Calculated properties

| Compound | Space group | Case | Method | Remark | Result |
|---|---|---|---|---|---|
| vitreous TeO2 | - | reaction Te-O + NH3 → Te-NH2 + H-O of one molecule with one Te-O bond, at one 1.84 Å bond picked for a low transition state, with the attacked Te bonded to 4 O, and the leaving O to 1 Te, with the molecule beside it, before it reacts | r²SCAN+rVV10 | a learned potential made the glass | Bader charge of the attacked Te 2.27 e; Bader charge of the leaving O -1.17 e; Bader charge of the molecule's N -1.26 e; Bader charge of the transferred H 0.47 e |
| Ti substituting for Ni at the Σ5 (310)[001] symmetric tilt grain boundary in fluorite NiSi2 | - | solute concentration at the boundary of 1 atom/0.92 nm² | PBEsol | not checked against measurements; may depend strongly on the coverage; the fracture surfaces are metastable; the cut leaves faces that lie above the crystal's plain ones | Rice-Wang change in the work of separation per solute atom (negative if embrittling) (solute left where the cleavage finds it) 0.34 eV |
| an antiparallel bilayer of CdCl2 on HfSe2 in AbC BaC stacking | - | sites lettered from the bottom, anions in capitals, strained to a common lattice | rev-vdW-DF2 | not checked against measurements | valence band maximum relative to the vacuum above -5.717 eV; conduction band minimum relative to the vacuum above -5.120 eV |
| a-InGaZnO (In:Ga:Zn = 1:4:1) | - | O atom (bonded to 2 Ga and 1 Zn at 1.81 to 1.98 Å), undefected host, quenched structure no. 3 | HSE06 on r²SCAN geometries | such values missed their lab check; a learned potential made the glass | quadrupole coupling C_Q of ¹⁷O 5.47 MHz |
| amorphous In-Ga-Zn oxide (In:Ga:Zn = 1:2:1) | - | Ga atom (bonded to 5 O; 3.83 Å from the defect) at an O vacancy (charge +2; the missing O was bonded to 2 In, 1 Ga and 1 Zn; nearest metals Ga at 2.1 Å, In at 2.3 Å, Zn at 2.6 Å, In at 3.1 Å and Zn at 3.3 Å) | LAK on r²SCAN geometries | such values missed their lab check; a learned potential made the glass | quadrupole coupling C_Q of ⁷¹Ga 11.2 MHz |
| SiO2(101) (α-cristobalite, 4.9 single silanols/nm²) | - | band of the antisymmetric C-H stretch of CH3 bonded to Hf (2 modes per cell) at the reacting site after the step O-H* + Hf(MeCp)2Me(OMe) → O-Hf(MeCp)Me(OMe)* + MeCpH, lateral cell size 1.6 nm² | PBEsol | not checked against measurements; the product may have lower forms; rough, from few k-points | infrared intensity (per cell, summed over both in-plane directions) 16 km/mol |
| H interstitial near the SiO2/Si(001) interface (model 2) | - | 1.1 Å deep on the Si side of interface 1, 2 Si bonds for q = +1, 1 Si bonds for q = -1, E_F = E_VBM(Si), μ from H2 molecules | HSE06 | one site in one model; includes a wider rearrangement of the stack; its depth differs with its charge; not checked against measurements | formation energy (charge -1) 1.58 eV |
| a shorted capacitor of tetragonal (P4mm) PbZr0.5Ti0.5O3 (001) between Cr(001) electrodes | - | 17 cation planes thick, ending in PbO, ordered alloy, bcc Cr strained to fit the film, abrupt single-domain model | r²SCAN+rVV10 | not checked against measurements; sensitive to spin; a band edge is near the Fermi level in r2SCAN+rVV10, so carriers may spill into the film | out-of-plane electric field in the film (negative if it opposes the polarization) 0.6 MV/cm |
| 3C-SiC | - | Zn_{Si} center, 3C polytype, charge -1, spin 1/2, about C3v symmetry, nucleus: C with 4 Si at 1.87 to 1.90 Å, 6.35 Å from the atom with the most spin, mean of 3 alike | PBEsol on HSE06 geometries | - | isotropic ¹³C hyperfine coupling a 3.86 MHz; axial ¹³C hyperfine coupling b (A∥ = a + 2b) 1.60 MHz; net spin on the atom (in its Voronoi cell) 0.015 electrons |
| orthorhombic (Pca2_1) HfO2(001) ferroelectric capacitor with Ta-terminated TaN(111) electrodes at zero bias | - | 8 cation layers thick, TaN (NaCl structure) strained to the film's in-plane lattice, single-domain state, abrupt interfaces, polarization zero at cubic fluorite | LDA on r²SCAN+rVV10 geometries | not checked against measurements; an electrode reconstructed | out-of-plane electric field in the film (negative if it opposes the polarization) 4.5 MV/cm |
| bulk Y2O3 crystal | Ia-3 | etch reaction 1/2 Y2O3(s) + 3 CH3COOH(g) → Y(CH3COO)3(g) + 1.5 H2O(g) | r²SCAN+rVV10 | - | overall reaction energy per atom removed 0.38 eV |
| gas-phase reaction between SiH2I2 and GeH2 yielding the insertion product GeH2ISiH2I | - | - | PBE0-D3(BJ)//ωB97X-D3(BJ) | - | reaction enthalpy at 298 K -197.4 kJ/mol |